DFT results

CdZnS2 in Pmn21, (100) surface, 5.9 Å film
functional: PET-OMat-S+D3(BJ) (machine-learned potential)
surface energy σ: 0.56 J m⁻²

trigonal Zr4CSb2As in P-3m1, (11-20) facet, 9.0 Å thick layer
functional: r²SCAN
surface energy σ: 1.36 J m⁻²

tetragonal MoFr2OCl5 in I4mm, (100) facet, 10.9 Å thick layer
functional: r²SCAN
surface energy σ: 0.11 J m⁻²

monoclinic MoRb2O2S2 in C2/c, (001) facet, 8.4 Å thick layer
functional: optB88-vdW
remark: doubtful: it includes the strain energy of another functional's geometry
surface energy σ: 0.27 J m⁻²

orthorhombic SnZr2 in Pnma, (001) facet, 18.2 Å thick layer
functional: SG4
remark: doubtful: it includes the strain energy of another functional's geometry
surface energy σ: 1.92 J m⁻²

monoclinic HgPb2S3 in C2/m, (001) facet, 12.0 Å thick layer
functional: PET-OMat-S (machine-learned potential)
surface energy σ: 0.11 J m⁻²

tetragonal ordered Zr2.5Ti0.5Zn2 in P4/mmm, (110) facet, 9.2 Å thick layer
functional: PET-OMAD-S (machine-learned potential)
surface energy σ: 1.64 J m⁻²

orthorhombic LaCaSi2 in Cmcm, (001) facet, 16.4 Å thick layer
functional: PBEsol
surface energy σ: 1.11 J m⁻²

tetragonal Al2Zn4Ca in I4/mmm, (101) facet, 12.3 Å thick layer
functional: optB86b-vdW
remark: doubtful: it includes the strain energy of another functional's geometry
surface energy σ: 0.94 J m⁻²

hexagonal AgScGe in P-6m2, (11-20) facet, 6.5 Å thick layer
functional: PET-OMAD-S (machine-learned potential)
surface energy σ: 1.34 J m⁻²

TiTaW4 in Cmmm, (100) surface, 8.9 Å film
functional: HSE06
remark: doubtful: it includes the strain energy of another functional's geometry
surface energy σ: 3.21 J m⁻²

SrCu2Se2 in P-3m1, (11-20) surface, 8.2 Å film
functional: WC
remark: doubtful: it includes the strain energy of another functional's geometry
surface energy σ: 0.44 J m⁻²